First-principles data

According to r2SCAN, the (310) surface of Bi4Si3Se12 (I-43d) (remark: perhaps lowered by a distortion) has a surface energy of 0.19 J/m2.
According to r2SCAN, the (111) surface of cubic intermetallic CrIr3 (#221) has an adsorption energy of whole H2O in r2SCAN of -0.72 eV.
According to r2SCAN, the (331) surface of sphalerite-type CdSe (remark: may be polar) has a surface energy of 0.53 J/m2.
According to r2SCAN, triclinic calcium tin oxide CaSn3O7 (#2) has a density of 6.04 g/cm³, an energy above competing phases of 73 meV/atom and a cohesive energy of 4.97 eV/atom.
According to r2SCAN, tetragonal silver bismuth oxide Ag2BiO4 (#88) (remark: the magnetic order is undecided) has a largest atomic moment of 0.08 μB, a magnetisation of 0.05 T, a size of the spin polarisation at Fermi level of 44 % and a lead of parallel spins over the best other order of 1.4 meV per magnetic atom.
According to an optimally tuned hybrid (PBE-based), tetragonal rubidium gallium oxide RbGaO2 (#122) has a tuned share of exact exchange at short range of 27.6 % and a spread of the Wannier function that it's tuned on of 2.94 Å².
According to r2SCAN, trigonal intermetallic Ni2Ga2Al (#164) has a formation energy of -0.51 eV/atom.
According to r2SCAN, the (100) surface of Ti2TaMnCo4 (P4/mmm) has a surface energy of 2.47 J/m2.